DFT results

We ran hybrid DFT (HSE06) on Zr3Pd4SbPAs2 in Fmm2, no. 42 and found that its mean atomic volume is 20.4 A^3/atom.
When the (110) face of NaBH3 in P-1, no. 2 (film thickness 11.2 Å) is calculated with DFT (LDA), the E_vac − E_CBM is 1.09 eV.
When CsRb3Ag2PAs in Pm, no. 6 is calculated with DFT (PBEsol), the heat of formation is -0.33 eV per atom.
We ran r2SCAN+D3(BJ)-ATM on MgZnTe2 in Pna21 and found that its heat of formation is -0.78 eV per atom.